DFT results

formula & theory & remark & inverse interface capacitance with both electronic and lattice screening [m²/F] & relaxed-ion interfacial contribution to the equivalent oxide thickness [Å] \\
\hline
Pm-3m SrTiO3(110) (distorted by relaxation)/P4_2/mnm RuO2(100) stack & r2SCAN+rVV10 & it rests on a soft mode; an idealized interface; this method failed its lab check & 1.0 & 0.4 \\
F-43m BN(110)/Im-3m Fe(110) stack & r2SCAN+rVV10 & an idealized interface; this method failed its lab check & -1.5 & -0.5 \\
P4/nmm LaOF(101) on Fm-3m Ir(111) & r2SCAN+rVV10 & an idealized interface; this method failed its lab check & -0.5 & -0.2 \\
P-3m1 Ca(OH)2(0001)/Fm-3m Rh(111) stack & r2SCAN+rVV10 & an idealized interface; this method failed its lab check & -9.0 & -3.1 \\
Pbca HfO2(010)/I4/mmm WSi2(001) stack & r2SCAN+rVV10 & an idealized interface; this method failed its lab check & 0.3 & 0.1 \\
Pca2_1 ZrO2(100)/Fm-3m ZrN(100) stack & r2SCAN+rVV10 & carriers leaked into the film; an idealized interface; this method failed its lab check & -0.3 & -0.1 \\
Pnma YF3(010)/Fm-3m Cu(110) stack & r2SCAN+rVV10 & an idealized interface; this method failed its lab check & 1.2 & 0.4 \\
P4_2/nmc HfO2(101)/1L MoTe2 stack & r2SCAN+rVV10 & it rests on a soft mode; an idealized interface; this method failed its lab check & 4.9 & 1.7 \\
Fd-3m ZnGa2O4(100)/P-6m2 WN(10-12) stack & r2SCAN+rVV10 & carriers leaked into the film; an idealized interface; this method failed its lab check & 0.4 & 0.1 \\
Pca21 HfO2(210) on P63/mmc Ti(0001) & r2SCAN+rVV10 & an idealized interface; this method failed its lab check & -0.8 & -0.3 \\
Fm-3m MgO(100)/Fm-3m TaN(100) stack, which rearranged & r2SCAN+rVV10 & an idealized interface; this method failed its lab check & -1.7 & -0.6 \\
Pca2_1 HfO2(100)/P4_2/mnm MoO2(001) stack & r2SCAN+rVV10 & an idealized interface; this method failed its lab check & 1.9 & 0.6 \\
P4/nmm LaOF(100)/1L WSe2 stack & r2SCAN+rVV10 & an idealized interface; this method failed its lab check & 6.9 & 2.4 \\
P4/nmm LaOCl(001) on I4/mmm WSi2(101) & r2SCAN+rVV10 & an idealized interface; this method failed its lab check & 4.4 & 1.5 \\
P-3m1 Ca(OH)2(0001)/Fm-3m Pt(111) stack, which rearranged & r2SCAN+rVV10 & an idealized interface; this method failed its lab check & -6.2 & -2.1 \\
Pca2_1 HfO2(100)/Fm-3m TiC(100) stack & r2SCAN+rVV10 & an idealized interface; this method failed its lab check & 0.6 & 0.2 \\
Fm-3m HfO2(110), distorted by relaxation, on Im-3m Fe(110) & r2SCAN+rVV10 & an idealized interface; this method failed its lab check & -0.1 & 0.0 \\
I4_1/amd HfSiO4(101)/1L MoS2 stack & r2SCAN+rVV10 & an idealized interface; this method failed its lab check & 5.2 & 1.8 \\
I4_1/amd HfSiO4(110)/P4_2/mnm RuO2(100) stack & r2SCAN+rVV10 & an idealized interface; this method failed its lab check & -0.7 & -0.2 \\
Pnma SrZrO3(101)/P6_3/mmc Ru(10-10) stack & r2SCAN+rVV10 & it rests on a soft mode; an idealized interface; this method failed its lab check & 0.0 & 0.0 \\
Fm-3m HfO2(110)/Im-3m W(110) stack & r2SCAN+rVV10 & it rests on a soft mode; an idealized interface; this method failed its lab check & -0.7 & -0.2 \\
R-3m YOF(01-12)/Fm-3m Ag(111) stack & r2SCAN+rVV10 & an idealized interface; this method failed its lab check & 1.2 & 0.4 \\
Pmc21 ScAlN2(100) on Fm-3m Au(111) & r2SCAN+rVV10 & carriers leaked into the film; an idealized interface; this method failed its lab check & -0.2 & -0.1 \\
Fm-3m SrF2(110) on Fm-3m Cu(110) & r2SCAN+rVV10 & an idealized interface; this method failed its lab check & -1.4 & -0.5 \\
P3_221 SiO2(10-10)/Im-3m W(110) stack & r2SCAN+rVV10 & an idealized interface; this method failed its lab check & -2.1 & -0.7 \\
I-42d SiO2(001) (distorted by relaxation)/Fm-3m TaN(100) stack & r2SCAN+rVV10 & an idealized interface; this method failed its lab check & 1.7 & 0.6 \\
Pca2_1 HfO2(100)/Pnma NiSi(001) stack & r2SCAN+rVV10 & an idealized interface; this method failed its lab check & 0.4 & 0.2 \\
P41212 SiO2(001) on Fm-3m Cu(100) & r2SCAN+rVV10 & an idealized interface; this method failed its lab check & -2.6 & -0.9 \\
Pnma LaScO3(100)/P4_2/mnm IrO2(100) stack & r2SCAN+rVV10 & an idealized interface; this method failed its lab check & 0.8 & 0.3 \\
Pmc21 AlGaN2(100) on P4/mmm TiAl(101) & r2SCAN+rVV10 & an idealized interface; this method failed its lab check & -0.5 & -0.2 \\
SiO2 on Si(001), rough model & r2SCAN+rVV10 & an idealized interface; not checked against measurements & 9.6 & 3.3 \\
Cmc2_1 Si2N2O(010)/Fm-3m Ni(111) stack & r2SCAN+rVV10 & an idealized interface; this method failed its lab check & -1.7 & -0.6 \\